DFT results

Mn3Fe13 (space group Amm2) by r2SCAN meta-GGA → volumetric mass density 7.65 g/cm³, E_compound − E_competing phases 76 meV per atom, cohesion energy 4.32 eV/atom, DOS at EF 0.73 per eV per atom
Fe3IrCd (space group Pmma) by r2SCAN meta-GGA → computed band-gap energy 0.0 eV
Na3Fe2IrAs3 (space group Pmmn) by r2SCAN meta-GGA → largest atomic magnetic moment 2.90 μ_B, net magnetization 0.00 T, magnitude of the spin polarisation of the Fermi-level density of states 0.00 %, FM stabilisation energy against the most favourable competing order -163 meV per magnetic atom
Mg2O (space group Fd-3m) by r2SCAN meta-GGA → volumetric mass density 2.67 g/cm³, E_compound − E_competing phases 281 meV per atom, cohesion energy 3.79 eV/atom, DOS at EF 0.03 per eV per atom
NiSbO3 (space group R-3), start: HSE06 by G0W0@HSE06 → Eg (G0W0/HSE06) 1.68 eV, minimum direct quasiparticle gap within a single spin channel (G_0W_0, HSE06 starting point) 1.80 eV, energy separation between spin-up and spin-down conduction band minima from one-shot GW on HSE06 0.00 eV, splitting between majority- and minority-spin valence band edges in HSE06-based G0W0 0.00 eV
InTiWN2 (space group P4/nmm) by r2SCAN meta-GGA → mean atomic volume 13 Å3/atom
ThCl4 (space group P21/c), spin-restricted by r2SCAN+U+rVV10 → volumetric mass density 4.41 g/cm³; vs observed: ThCl4 (orthorhombic): density = 4.59 g/cm³
Ta2NbO8 (space group P-1) by HSE06 hybrid DFT → computed band-gap energy 3.8 eV
PtAlNbO6 (space group Pbcn) by r2SCAN meta-GGA → mean atomic volume 10 Å3/atom
NH4Mo2F13 (space group P1) by r2SCAN+rVV10 → bulk modulus K 17 GPa
Zr5GaBi (space group P21/m) by r2SCAN meta-GGA (remark: the magnetic order is undecided) → net spin moment 0.0 μ_B/atom
Nb6WBi (space group Pm-3), (111) surface by r2SCAN meta-GGA → surface energy σ 2.2 J/m²
Bi2CrMoO6 (space group R3) by r2SCAN meta-GGA → bulk modulus K 125 GPa
SrYO2 (space group R-3m) by r2SCAN meta-GGA → formation energy -3.0 eV/atom
CrTiF8 (space group P-1) by r2SCAN+U+rVV10 → mean atomic volume 12 Å3/atom
Cu2CdSiSeS3 (space group Cm) by r2SCAN meta-GGA → mean atomic volume 20 Å3/atom
GeTeS (space group I-42d) by r2SCAN+rVV10 → net spin moment 0.0 μ_B/atom
BiS2 (space group Cmc21) by r2SCAN+rVV10 → net spin moment 0.0 μ_B/atom
SrLaAlTcO6 (space group Pmma) by r2SCAN meta-GGA → net spin moment 0.0 μ_B/atom
Al3CO2 (space group R-3m) by r2SCAN+rVV10 → computed band-gap energy 1.0 eV
Cr5VO10 (space group P1) by r2SCAN+U → volumetric mass density 4.91 g/cm³, E_compound − E_competing phases 51 meV per atom, DOS at EF 0.19 per eV per atom
Co2GeTe5 (space group Pnma) by r2SCAN+rVV10 → formation energy -0.2 eV/atom
La2TiAu4O2 (space group P-1) by r2SCAN meta-GGA (remark: the magnetic order is undecided) → net spin moment 0.1 μ_B/atom
LaGaO2 (space group P21) by r2SCAN meta-GGA → volumetric mass density 5.88 g/cm³, E_compound − E_competing phases 67 meV per atom, cohesion energy 5.83 eV/atom, DOS at EF 0.06 per eV per atom
ordered As2Se1.5S1.5 (space group P31m) by HSE06 hybrid DFT → computed band-gap energy 2.0 eV; vs observed: As2Se1.5S1.5 (amorphous): optical gap = 2.0 eV
CaBi2SiO6 (space group P21/c) by r2SCAN meta-GGA → volumetric mass density 6.73 g/cm³, cohesion energy 5.09 eV/atom
Lu3TlC (space group Pm-3m) by r2SCAN meta-GGA → net spin moment 0.0 μ_B/atom
NaLaMn2O6 (space group Pmma) by r2SCAN+U → formation energy -2.4 eV/atom
Y6B (space group R-3m) by r2SCAN meta-GGA → formation energy -0.1 eV/atom
GeMoO4 (space group R-3m) by r2SCAN meta-GGA → formation energy -1.7 eV/atom
PdGeSb2S6 (space group R-3m) by r2SCAN+rVV10 → volumetric mass density 4.84 g/cm³, E_compound − E_competing phases 177 meV per atom, cohesion energy 3.45 eV/atom, DOS at EF 0.04 per eV per atom
CuAs2 (space group P21/c), gap: HSE06, wavelength: 589, thickness: 500 by r2SCAN with independent particles and HSE06's gap, at long wavelengths → static refractive index in the independent-particle approximation 4.05, IPA birefringence Δn(0) in the static limit 0.349